{"compound": "HfSiC2 (11-20)", "space_group": "P3m1", "system": "t_film = 8.3 Å", "method": "DFT-PBE", "ionisation energy [eV]": 3.6}
{"compound": "MgPbO2 (magnesium lead oxide)", "space_group": "P4/nmm", "system": "(100)-oriented surface, t_film = 4.0 Å", "method": "HSE06@PBE", "ionisation energy [eV]": 5.6}
{"compound": "Ga5P4As (010)", "space_group": "Cm", "system": "t_film = 3.9 Å", "method": "PBE0@PBE", "ionisation energy [eV]": 6.3}
{"compound": "SnSiO4 (100)", "space_group": "P-421m", "system": "t_film = 9.1 Å", "method": "DFT (r2SCAN)", "ionisation energy [eV]": 7.7}
{"compound": "CsO (cesium peroxide)", "space_group": "Immm", "system": "(010)-oriented surface, t_film = 12.7 Å", "method": "DFT-PBEsol", "ionisation energy [eV]": 2.3}
{"compound": "AlBN2 (11-20)", "space_group": "R3m", "system": "t_film = 7.1 Å", "method": "DFT-PBEsol", "ionisation energy [eV]": 4.9}
{"compound": "Sb2SeS2", "system": "sheet", "method": "DFT (LDA)", "remark": "doubtful", "ionisation energy [eV]": 5.2}
{"compound": "columbite-type stannic oxide (010)", "system": "t_film = 8.7 Å", "experimental value": "SnO2 (P42/mnm): ionisation energy 8.6 eV", "method": "DFT-PBE", "ionisation energy [eV]": 7.3}
{"compound": "InGaSe2 (indium gallium selenide)", "space_group": "P3m1", "system": "isolated sheet, number of layers: 4", "method": "optB86b-vdW", "remark": "doubtful", "ionisation energy [eV]": 5.7}
{"compound": "In2GaAlP4 (indium gallium aluminum phosphide)", "space_group": "Cm", "system": "(010)-oriented surface, t_film = 8.0 Å", "method": "HSE06@PBE", "ionisation energy [eV]": 5.9}
{"compound": "SiGe3", "space_group": "Imm2", "system": "(010) surface, 19.6 Å film, hydrogen-capped", "method": "DFT-PBEsol", "ionisation energy [eV]": 4.2}
{"compound": "TiSnO4 (titanium tin oxide)", "space_group": "Cmmm", "system": "(010)-oriented surface, t_film = 10.1 Å", "method": "hybrid DFT (HSE06)", "ionisation energy [eV]": 8.2}
{"compound": "ZrTiS2Se2", "space_group": "Pm", "system": "isolated sheet, number of layers: 2", "method": "DFT (r2SCAN)", "remark": "doubtful", "ionisation energy [eV]": 5.6}
{"compound": "Cd2AsBr (11-20)", "space_group": "P3m1", "system": "t_film = 8.9 Å", "method": "DFT-PBEsol", "ionisation energy [eV]": 5.2}
{"compound": "YScN2 (yttrium scandium nitride)", "space_group": "P4/mmm", "system": "(110)-oriented surface, t_film = 11.7 Å", "method": "HSE03", "ionisation energy [eV]": 3.6}
{"compound": "AlCl3 (aluminum trichloride)", "space_group": "C2/m", "system": "isolated sheet, number of layers: 5", "method": "PBE+D3(BJ)", "ionisation energy [eV]": 7.8}